Calculated properties

Crystal; Space group; System; Functional; Remark; E_surf [J m-2]
monoclinic Cu₂ZnSiSe₃S(010); Pc, No. 7; -; DFT (r2SCAN); -; 0.3
trigonal RbK₂TbV₂O₈(0001); P3̄m1, No. 164; -; DFT (r2SCAN); -; 0.4
cubic UB₁₂(100); Fm3̄m, No. 225; -; DFT (r2SCAN); -; 3.1
cubic Zr₄Co₂N(311); Fd3̄m, No. 227; -; DFT (r2SCAN); -; 2.1
Sc4GaS2; Cmcm; (012) surface; DFT (r2SCAN); -; 1.2
monoclinic Rh₄Al₁₃(001); C2/m, No. 12; -; DFT (r2SCAN); -; 1.3
rhombohedral Ca₂Pd₃Ge(0001); R3̄m, No. 166; -; DFT (r2SCAN); -; 1.0
tetragonal Li₂BaAs(100); P4/nmm, No. 129; -; r2SCAN+rVV10; -; 0.6
monoclinic Cu₇Au₃(100); C2/m, No. 12; -; DFT (r2SCAN); -; 1.5
tetragonal Ba₂AuScO₄(110); P4/mmm, No. 123; -; DFT (r2SCAN); -; 0.8
Heusler Ni2ZrGa; Fm-3m; (311) surface, no spin; DFT (r2SCAN); -; 2.0
orthorhombic Lu₇Ru₂Te₂(021); Imm2, No. 44; -; DFT (r2SCAN); perhaps lowered by a distortion; 0.9